| Compound | Symmetry | Case | Functional | Remark | Result |
|---|---|---|---|---|---|
| InB3NP3 | Pm | - | DFT-r2SCAN | - | reflectance (589 nm) 32.26 %; refractive index at a wavelength of 193 nm 1.605; Im(ñ) at 193 nm 2.056 |
| GaIn3P2Sb2 | Pm | - | rev-vdW-DF2 | - | reflectance (589 nm) 43.17 %; refractive index at a wavelength of 589 nm 4.466; Im(ñ) at 589 nm 1.248; refractive index at a wavelength of 193 nm 0.848; Im(ñ) at 193 nm 2.204 |
| Pd5ZnAl2 | Cmmm | - | DFT-PBEsol | - | reflectance (589 nm) 60.58 %; refractive index at a wavelength of 589 nm 2.938; Im(ñ) at 589 nm 3.782; refractive index at a wavelength of 193 nm 1.597; Im(ñ) at 193 nm 1.601 |
| Y2FeC (yttrium iron carbide) | Immm | (110)-layered antiferromagnetic order | DFT-PBEsol | - | reflectance (589 nm) 43.19 %; refractive index at a wavelength of 589 nm 2.198; Im(ñ) at 589 nm 2.291; refractive index at a wavelength of 193 nm 1.450; Im(ñ) at 193 nm 1.430 |
| La2MoO6 (lanthanum molybdenum oxide) | I-42m | - | HSE06+BSE | - | reflectance (589 nm) 12.88 %; refractive index at a wavelength of 589 nm 2.119 |
| PbZn4Te5 (lead zinc telluride) | I4/mmm | - | DFT-r2SCAN | - | reflectance (589 nm) 48.33 %; refractive index at a wavelength of 589 nm 4.453; Im(ñ) at 589 nm 2.176; refractive index at a wavelength of 193 nm 1.177; Im(ñ) at 193 nm 1.706 |
| Zr5VC6 (zirconium vanadium carbide) | C2/m | - | OFR2 | - | reflectance (589 nm) 47.20 %; refractive index at a wavelength of 589 nm 3.873; Im(ñ) at 589 nm 2.365; refractive index at a wavelength of 193 nm 1.856; Im(ñ) at 193 nm 2.111 |
| Cd3SbBr3 | Pm-3m | -3.6% biaxial strain parallel to (111) | WC | - | reflectance (589 nm) 28.67 %; refractive index at a wavelength of 589 nm 2.889; Im(ñ) at 589 nm 1.038; refractive index at a wavelength of 193 nm 1.427; Im(ñ) at 193 nm 1.340 |
| V-In compound V2In | Cmcm | - | DFT-PBEsol | doubtful: the cells may differ in a second way, such as a distortion that only some of them made, so their differences needn't come from the stated change | reflectance (589 nm) 57.67 %; refractive index at a wavelength of 589 nm 3.821; refractive index at a wavelength of 193 nm 1.465; Im(ñ) at 193 nm 2.428 |
| Nb4RhCu | Cmmm | - | DFT-PBEsol | - | reflectance (589 nm) 60.90 %; Im(ñ) at 589 nm 3.933; refractive index at a wavelength of 193 nm 1.052; Im(ñ) at 193 nm 2.574 |
| Zr-Ti-Mg compound Zr4TiMg5 | P4/mmm | - | DFT-r2SCAN | - | reflectance (589 nm) 63.23 %; refractive index at a wavelength of 589 nm 3.210; Im(ñ) at 589 nm 4.147; refractive index at a wavelength of 193 nm 1.888; Im(ñ) at 193 nm 1.767 |
| CoNi3Ge2 (cobalt nickel germanide) | P4mm | +2.4% biaxial strain parallel to (001) | DFT-PBEsol | - | reflectance (589 nm) 58.51 %; refractive index at a wavelength of 589 nm 3.032; Im(ñ) at 589 nm 3.602; refractive index at a wavelength of 193 nm 1.420; Im(ñ) at 193 nm 1.999 |
| Sn5Ge6C | P3m1 | - | MS2 | - | reflectance (589 nm) 43.45 %; refractive index at a wavelength of 589 nm 4.080; Im(ñ) at 589 nm 1.748; refractive index at a wavelength of 193 nm 0.726; Im(ñ) at 193 nm 2.286 |
| Ge2SeS3 | Pmc21 | - | DFT-r2SCAN | - | reflectance (589 nm) 38.88 %; Im(ñ) at 589 nm 1.175; refractive index at a wavelength of 193 nm 1.500; Im(ñ) at 193 nm 2.218 |
| Cu2MnGeS4 | I-42m | +1% biaxial strain parallel to (001) | DFT-PBEsol | - | reflectance (589 nm) 33.76 %; refractive index at a wavelength of 589 nm 3.380; Im(ñ) at 589 nm 1.108; refractive index at a wavelength of 193 nm 1.950; Im(ñ) at 193 nm 1.605 |
| PdAuAg2Si6 (palladium gold silver silicide) | P2 | - | DFT-r2SCAN | - | reflectance (589 nm) 61.81 %; refractive index at a wavelength of 589 nm 3.543; Im(ñ) at 589 nm 4.059; refractive index at a wavelength of 193 nm 1.086; Im(ñ) at 193 nm 2.213 |
| Ca-Ir-Au compound CaIrAu | Imma | - | DFT-PBEsol | - | reflectance (589 nm) 60.04 %; refractive index at a wavelength of 589 nm 2.708; Im(ñ) at 589 nm 3.655; refractive index at a wavelength of 193 nm 1.626; Im(ñ) at 193 nm 1.291 |
| K2H4CoSe2O10 | P-1 | using the K2H4CoS2O10 cell parameters | DFT-HSE06 | - | reflectance (589 nm) 6.325 %; refractive index at a wavelength of 589 nm 1.672; Im(ñ) at 589 nm 0.000; refractive index at a wavelength of 193 nm 1.906; Im(ñ) at 193 nm 0.122 |
| CdZn3O4 (cadmium zinc oxide) | P-4m2 | ε_biax = -2.25% in the (001) plane, all other strains zero | DFT-PBEsol | - | reflectance (589 nm) 13.96 %; refractive index at a wavelength of 589 nm 2.051; Im(ñ) at 589 nm 0.476; refractive index at a wavelength of 193 nm 2.035; Im(ñ) at 193 nm 0.538 |
| AlSc2CSn | P4/mmm | - | DFT-PBEsol | - | reflectance (589 nm) 49.40 %; refractive index at a wavelength of 589 nm 3.177; Im(ñ) at 589 nm 2.769; refractive index at a wavelength of 193 nm 1.332; Im(ñ) at 193 nm 1.992 |
| Ti4VC2N3 | R3m | - | TM | - | reflectance (589 nm) 41.81 %; refractive index at a wavelength of 589 nm 2.101; Im(ñ) at 589 nm 2.197; refractive index at a wavelength of 193 nm 2.037; Im(ñ) at 193 nm 2.174 |
| CsCl-type TiRu | - | ε_[111] = -0.5%, uniaxial | SCAN+rVV10 | - | reflectance (589 nm) 59.02 %; refractive index at a wavelength of 589 nm 5.864; Im(ñ) at 589 nm 3.183; refractive index at a wavelength of 193 nm 0.896; Im(ñ) at 193 nm 2.942 |
| V3WCN2 | Imm2 | using the Nb3WCN2 cell parameters | DFT-PBEsol | - | reflectance (589 nm) 62.38 %; refractive index at a wavelength of 589 nm 2.644; Im(ñ) at 589 nm 3.852; refractive index at a wavelength of 193 nm 1.605; Im(ñ) at 193 nm 2.036 |
| ZrNi2Sb2 (zirconium nickel antimonide) | I4/mmm | - | LAK | - | reflectance (589 nm) 50.39 %; refractive index at a wavelength of 589 nm 2.982; Im(ñ) at 589 nm 2.861; refractive index at a wavelength of 193 nm 1.654; Im(ñ) at 193 nm 2.183 |